## Al5Mo (R-3c), interstitial C next to a vacancy of Al, vacancy on the 18e Al site, in a hole beside the vacant site
DFT-PBEsol results
remark: not checked against measurements
formation energy relative to the most stable C site in the extreme Al-rich limit, where a native defect has zero formation energy: 1.22 eV
formation energy relative to the most stable C site in the extreme Mo-rich limit, where a native defect has zero formation energy: 0.50 eV
E_f − E_f,min for C sites at mid-range chemical potentials: 0.76 eV

## cubic Al-Lu compound Al2Lu (#227), complex of an interstitial C atom and a Lu-site vacancy
DFT-r2SCAN results
remark: not checked against measurements; a host atom left its site as it relaxed
formation energy relative to the most stable C site in the extreme Al-rich limit, where a native defect has zero formation energy: 0.43 eV
formation energy relative to the most stable C site in the extreme Lu-rich limit, where a native defect has zero formation energy: 2.75 eV
E_f − E_f,min for C sites at mid-range chemical potentials: 1.59 eV

## cubic CoSi2 (cobalt disilicide) (#225), one extra C atom, Co-site kick-out, with the displaced Co kept in the cell
RPBE results
remark: not checked against measurements; probably only metastable against splitting into two defects
formation energy relative to the most stable C site in the extreme Co-rich limit, where a native defect has zero formation energy: 0.25 eV
formation energy relative to the most stable C site in the extreme Si-rich limit, where a native defect has zero formation energy: 1.15 eV
E_f − E_f,min for C sites at mid-range chemical potentials: 0.70 eV

## tetragonal Al-Ca compound Al4Ca (#139), rearranged defect originating from C_Al, initial configuration on aluminum site 4d
DFT-r2SCAN results
remark: not checked against measurements; a host atom left its site as it relaxed; may depend on the cell's size
formation energy relative to the most stable C site in the extreme Al-rich limit, where a native defect has zero formation energy: 0.81 eV
formation energy relative to the most stable C site in the extreme Ca-rich limit, where a native defect has zero formation energy: 0.35 eV
E_f − E_f,min for C sites at mid-range chemical potentials: 0.46 eV